First-principles data

Crystal & Space group & experiment & Method & Remark & E_form [eV/atom] \\
\hline
MgCdZnSe3 & R3m & - & SevenNet-l3i5+D3(BJ) (machine-learned potential) & - & -0.79 \\
Cu3Co4Ge2 & P-3m1 & - & MS0 & doubtful: it includes the strain energy of another functional's geometry & -0.10 \\
TaW5 & Cmmm & - & LDA & - & -0.07 \\
Cd3ZnO4 & Cmmm & - & TPSS & doubtful: it includes the strain energy of another functional's geometry & -1.10 \\
RbLaSTe & R3m & - & PET-MAD-S 1.6 (machine-learned potential) & - & -2.00 \\
Hf2Ta3NbC6 & P-3m1 & - & PBEsol & - & -0.81 \\
SrPbC4N4S4 & C2 & - & BEEF-vdW & - & -0.32 \\
Hf6W3Pd2Au & Cmmm & - & r2SCAN & - & -0.33 \\
TiMo2B4 & Immm & - & LDA & - & -0.79 \\
ScInAl2N4 & C2/m & - & HSE06 & - & -1.00 \\
Sn3GeSe4 & Cm & - & LDA & - & -0.25 \\
CaPd2Ga3 & P6/mmm & - & optB88-vdW & doubtful: it includes the strain energy of another functional's geometry & -0.61 \\
Zr3NbC4 & Cmmm & - & HSE06 & - & -0.96 \\
LiGaO2 & I-42d & - & BLYP & doubtful: it includes the strain energy of another functional's geometry & -2.10 \\
Ba4P2S & Cmce & - & r²SCAN+D3(BJ)-ATM & - & -1.43 \\
Ag4Cu4BiSb3 & P-43m & - & PBEsol & - & 0.07 \\
Rb3KBr4F4 & Amm2 & - & SevenNet-0 (machine-learned potential) & - & -1.87 \\
GdTeF & P4/nmm & - & r2SCAN & - & -2.80 \\
Ba3Hf2SnO9 & P-3m1 & - & BLYP & doubtful: it includes the strain energy of another functional's geometry & -3.20 \\
LiAg3ZrSe4 & P-43m & - & r²SCAN+SOC & - & -0.80 \\
marcasite-type NiSb2 & - & formation enthalpy -74.1 kJ/mol, or -0.256 eV/atom (ε) & r2SCAN & - & -0.19 \\
NbNiSi & Imma & - & SevenNet-l3i5 (machine-learned potential) & - & -0.63 \\
LaZn2Al2 & P4/mmm & - & HSE06 & - & -0.46 \\
Zr3C2P & P63/mmc & - & PBEsol & - & -1.11 \\